At the revPBE level, a Te(I) center (next to 3 Ni) in a sheet of NiFeI₄ (Te doping level: 4.17%) shows a work function Φ of 4.71 eV.

According to r²SCAN, monoclinic Hf₂Cu in C2/m has a density of states within about 0.4 eV of the Fermi energy of 0.824 states/eV per atom.

At the GGA-PBEsol level, zinc blende MgSe in F4̄3m shows an ε_∞ (isotropic average) of 4.783, a direction-averaged n(0) of 2.187 and an optical anisotropy Δn (n_e − n_o) of 0.000. Measurements on MgSe (phase not stated) find a refractive index of 2.44 (at 589 nm). Measurements on MgSe (rock-salt, Fm-3m) find an electronic permittivity of 5.95.

According to HSEsol, a (0001)-oriented surface of hexagonal BiNa₃ in P6₃/mmc (19.2 Å thin film) has an ionization potential (IP) of 3.19 eV.

According to PBE+D3(BJ), a sheet of BiSbTe3 in P21/m (1 layer) has a computed band-gap energy of 0.87 eV.

At the GGA-PBEsol level, InAlGa2S6 in Cm shows a minimum distance between any two atoms of 2.276 Å.

At the GGA-PBE level, TiNiSi in F-43m (remark: doubtful) shows an ε_∞ (isotropic average) of 21.66 and a direction-averaged n(0) of 4.655.

At the PBE+D4 level, a sheet of Bi3Se4 in R-3m (2 layers) shows a density of states within about 0.2 eV of the Fermi energy of 0.357 states/eV per atom.